Computed values

ordered Nb3Al0.5In0.5 (Pm-3, #200)
functional: revPBE
average DOS within approximately ±0.4 eV of the Fermi level: 1.248 states/eV per atom

bct Sn (I4/mmm), (100) surface, 7.9 Å film
functional: DFT-PBE
remark: doubtful
average DOS within approximately ±0.4 eV of the Fermi level: 0.702 states/eV per atom